Computed values

With r²SCAN, we obtain for the Ti-Ru-Rh compound Ti3RuRh2 (P4/mmm) a 450 nm reflectance of 51 %, a 550 nm reflectance of 48 %, a 633 nm reflectance of 48 % and a 650 nm reflectance of 48 %.
With r²SCAN, we obtain for Pd6SnAs (P4/mmm) a 450 nm reflectance of 65 %, a 550 nm reflectance of 65 %, a 633 nm reflectance of 66 % and a 650 nm reflectance of 66 %.
With r²SCAN, we obtain for the Hf-Ti-Mo-Pt compound HfTiMoPt (F-43m) a 450 nm reflectance of 63 %, a 550 nm reflectance of 52 %, a 633 nm reflectance of 58 % and a 650 nm reflectance of 59 %.
With r²SCAN, we obtain for LaPdGe (P-6m2) a 450 nm reflectance of 38 %, a 550 nm reflectance of 36 %, a 633 nm reflectance of 45 % and a 650 nm reflectance of 48 %.
With r²SCAN, we obtain for the Pd-Ag-Ga compound Pd6Ag5Ga (Immm) a 450 nm reflectance of 54 %, a 550 nm reflectance of 60 %, a 633 nm reflectance of 62 % and a 650 nm reflectance of 62 %.
With r²SCAN, we obtain for the zirconium tungsten silicide ZrWSi (Pnma) a 450 nm reflectance of 48 %, a 550 nm reflectance of 52 %, a 633 nm reflectance of 52 % and a 650 nm reflectance of 52 %.
With r²SCAN, we obtain for the W-Rh-Ir compound WRh2Ir (Amm2) a 450 nm reflectance of 64 %, a 550 nm reflectance of 62 %, a 633 nm reflectance of 61 % and a 650 nm reflectance of 60 %.
Calculations on the Ca-Ag-Al compound CaAg3Al2 (P6/mmm) with r²SCAN yield a 450 nm reflectance of 52 %, a 550 nm reflectance of 58 %, a 633 nm reflectance of 57 % and a 650 nm reflectance of 58 %.